Task: estimate the optB88-vdW//r2SCAN+rVV10 result for the reaction O-H* + RuO4 → O* and (RuO4·H)* on model Ru native oxide: disordered RuO2 overlayer on Ru(0001), 3.8 OH per nm² (1.57 nm² surface unit cell) (remark: r2SCAN+rVV10 missed its lab check on barriers; a structure isn't fully relaxed; includes a rearrangement of the surface; its electronic state is in doubt; one patch of a glass that a learned potential made; other bonds change too).
Answer: activation energy Ea referenced to the adsorbed state 0.93 eV

Task: estimate the HSE06-D3(BJ)//r2SCAN+rVV10 result for the reaction Ge2H6(g) → Ge2H5* + H* (dissociative adsorption; Ge2H5 goes to the Ge atom and H to the Si atom) at the two atoms of one dimer (bare Si and bare Ge) on clean Si(001) 2×1 (surface cell area 2.36 nm²) (remark: r2SCAN+rVV10 missed its lab check on barriers; a barrierless path may exist).
Answer: Ea (relative to the adsorbed state) 0.47 eV, apparent barrier referenced to separated reactants -0.50 eV, activation energy of the reverse reaction 2.12 eV and overall energy barrier (largest rise from any state to a later one) 0.47 eV